Simulation summary

ScAl₂Si₂(0001) surface [#164] (6.2 Å thick) was studied in HSE12, where its calculated band gap equals 0.00 eV.

A sheet of Li2ThBr6 [P-31m] (2 layers) was studied in HSE06+D3(BJ), where its calculated band gap equals 5.47 eV.

Ta₄GaGeC₂ [#38] was studied in SOGGA, where its calculated band gap equals 0.00 eV.

Within HISS, the (10-11) surface of RaAs2O6 [P-31m] (3.5 Å film) is found to have a calculated band gap of 6.37 eV.

ordered LiBr₀.₅I₀.₅ [#8] was studied in GW (G₀W₀@PBE), where its calculated band gap equals 6.13 eV.

Within HISS, the (110) surface of Fr2NbBr6 [Fm-3m] (3.8 Å film) is found to have a calculated band gap of 0.00 eV.

dititanium nitride(101̄1) surface [#162] (9.7 Å thick) was studied in r²SCAN, where its calculated band gap equals 0.00 eV.

Pb₃Sn₂Se₅ [#71] was studied in HSE06, where its calculated band gap equals 0.26 eV.

In₂GeSTe₂(1 1 0) surface [#107] (5.9 Å thick) was studied in HSE06, where its calculated band gap equals 0.00 eV.

Within PBEsol, YHf₂Zr₃N₆(1 0 0) surface [#12] (6.9 Å thick) is found to have a calculated band gap of 0.00 eV.

Ga₃As₂Sb [#157] was studied in HSE06, where its calculated band gap equals 0.48 eV.

Ca₃Mg₄Sc(1 1 0) surface [#123] (5.3 Å thick) was studied in HSE06, where its calculated band gap equals 0.00 eV.

Within HSE06+D3(BJ), AlTaSe₄ [#10] is found to have a calculated band gap of 0.00 eV.

Within HSE06, YNi₂Cu₄(1 0 1) surface [#139] (7.6 Å thick) is found to have a calculated band gap of 0.00 eV.

Within PBEsol, the (110) surface of TaWN2 [Cmc21] (12.2 Å film) is found to have a calculated band gap of 0.00 eV.

CdSbP(1 0 0) surface [#5] (6.6 Å thick) was studied in PBEsol (remark: doubtful: the gap is so narrow that the bands may be crossed or inverted), where its calculated band gap equals 0.13 eV.

RaCd₂P₂(112̄0) surface [#164] (4.4 Å thick) was studied in PBEsol, where its calculated band gap equals 0.95 eV.

Within HSE06, Ta₁₂Cr(101̄1) surface [#166] (4.6 Å thick) is found to have a calculated band gap of 0.00 eV.

Within PBEsol+DMFT, VFe8 [I4/mmm] is found to have a calculated band gap of 0.00 eV.

Within HSE06, a (110)-oriented slab of SrTcO₃ (thickness: approx. 10 Å, indexing: ordered cell, substitution: Se for outermost O) is found to have a calculated band gap of 0.97 eV.

Within HISS, Mg₂Pd₅Al(1 0 0) surface [#55] (13.5 Å thick) is found to have a calculated band gap of 0.00 eV.

Within PBEsol, MnAl₅(101̄0) surface [#182] (4.1 Å thick) is found to have a calculated band gap of 0.00 eV.

Within r²SCAN, a (001) film of Fe2PdNi6 (about 7 Å thick (on the ordered crystal's own axes), with Mn for the outermost Ni) is found to have a calculated band gap of 0.00 eV.

Within r²SCAN, Cd₂ZnS₂Te(0 1 0) surface [#44] (8.4 Å thick) is found to have a calculated band gap of 1.31 eV.

Within HISS+SOC, CuBiSF₂(1 1 0) surface [#63] (3.7 Å thick) is found to have a calculated band gap of 3.76 eV.

Within LDA, PtTeS4 [P-1] is found to have a calculated band gap of 0.20 eV.

CuAgAl2S2Te2 [P1] was studied in HSE06, where its calculated band gap equals 2.43 eV.

The (100) surface of Ga3Al2Sb5 [C2] (19.4 Å film) was studied in HSE06, where its calculated band gap equals 1.08 eV. As measured, Al0.4Ga0.6Sb (alloy, F-43m) has a band gap of 1.16 eV (300 K, cast ingot, p-type 8.6e17 to 2.8e18 cm-3, optical).

Within r²SCAN, HfNiGa(101̄0) surface [#189] (17.6 Å thick) is found to have a calculated band gap of 0.00 eV.

Zr₂PdZn₂(1 0 0) surface [#127] (10.0 Å thick) was studied in HSE06, where its calculated band gap equals 0.00 eV.

HfAuIn(0 0 1) surface [#63] (8.4 Å thick) was studied in r²SCAN, where its calculated band gap equals 0.00 eV.

Ta₂WN₃(112̄0) surface [#187] (5.8 Å thick) was studied in r²SCAN, where its calculated band gap equals 0.00 eV.